When TiNiCuSi2 [I-4m2] is calculated with DFT-PBEsol, the frequency of the lowest Γ-point optical mode (negative values denote imaginary frequencies) is 165.4 1/cm, the phonon contribution to the basal-plane electrical resistivity at 300 K is 16.11 μΩ cm, the phonon-limited electrical resistivity ρ_c at 300 K is 17.52 μΩ cm, the electron-phonon coupling parameter is 0.241 and the electron MFP at 300 K is 8.632 nm.

We ran DFT-PBEsol on In3BP4 [Amm2] and found that its frequency of the lowest Γ-point optical mode (negative values denote imaginary frequencies) is 38.65 1/cm.

When Al3P2As [P3m1] is calculated with PET-OMAD-S (machine-learned potential), the frequency of the lowest Γ-point optical mode (negative values denote imaginary frequencies) is 71.09 1/cm, the average lattice thermal conductivity at 300 K is 43.49 W/(m K), the κ_ph(300 K) perpendicular to the c axis is 49.87 W/(m K), the κ_L,c(300 K) is 30.74 W/(m K) and the average κ_L at 300 K (isotopically pure) is 43.49 W/(m K).

We ran DFT (r2SCAN) on ordered LiCl0.75Br0.25 [Pm-3m] (+2.4% (001) biaxial strain, out-of-plane dimension fixed) and found that its frequency of the lowest Γ-point optical mode (negative values denote imaginary frequencies) is 64.28 1/cm.

When Mo2TiS4Se2 [P-3m1] is calculated with r2SCAN+rVV10, the frequency of the lowest Γ-point optical mode (negative values denote imaginary frequencies) is 23.61 1/cm.

We ran DFT (r2SCAN) on ordered Rb0.75Na0.25I [Cmmm] and found that its frequency of the lowest Γ-point optical mode (negative values denote imaginary frequencies) is 26.90 1/cm, its mean electronic dielectric constant ε_∞ is 2.754 and its directionally averaged long-wavelength refractive index is 1.659.

When AuInGe [F-43m] is calculated with PET-OMAD-S (machine-learned potential), the frequency of the lowest Γ-point optical mode (negative values denote imaginary frequencies) is 43.21 1/cm.

We ran PBEsol+D3 on BSi2P [I-42d] (at 2 GPa) and found that its frequency of the lowest Γ-point optical mode (negative values denote imaginary frequencies) is 189.7 1/cm.

We ran PET-OMat-S (machine-learned potential) on CoSb2-type iridium pernitride (-1.5% uniaxial strain parallel to [100]) and found that its frequency of the lowest Γ-point optical mode (negative values denote imaginary frequencies) is 175.3 1/cm.

We ran HISS on SrPdAl3 [I4mm] and found that its frequency of the lowest Γ-point optical mode (negative values denote imaginary frequencies) is 107.5 1/cm.

We ran hybrid DFT (HSE06) on SnCd2GeN4 [I-4] and found that its frequency of the lowest Γ-point optical mode (negative values denote imaginary frequencies) is 115.3 1/cm.

We ran DFT (r2SCAN) on copper(I) tetrabromoaluminate [I-4] and found that its frequency of the lowest Γ-point optical mode (negative values denote imaginary frequencies) is 45.41 1/cm, its mean electronic dielectric constant ε_∞ is 3.306, its directionally averaged long-wavelength refractive index is 1.818 and its extraordinary minus ordinary refractive index is 0.044.

When LuBi2O4F [C2/m] is calculated with DFT (r2SCAN), the frequency of the lowest Γ-point optical mode (negative values denote imaginary frequencies) is 59.62 1/cm, the mean electronic dielectric constant ε_∞ is 5.205 and the directionally averaged long-wavelength refractive index is 2.281.

We ran PET-MAD-S 1.6 (machine-learned potential) on SnGe7Si4 [P3m1] and found that its frequency of the lowest Γ-point optical mode (negative values denote imaginary frequencies) is 39.44 1/cm.

We ran DFT (LDA) on CuAu-ordered copper aluminum diselenide and found that its frequency of the lowest Γ-point optical mode (negative values denote imaginary frequencies) is 54.64 1/cm.

When Al2In2AsSb3 [P3m1] is calculated with PET-MAD-S 1.6+D3(BJ) (machine-learned potential), the frequency of the lowest Γ-point optical mode (negative values denote imaginary frequencies) is 30.65 1/cm.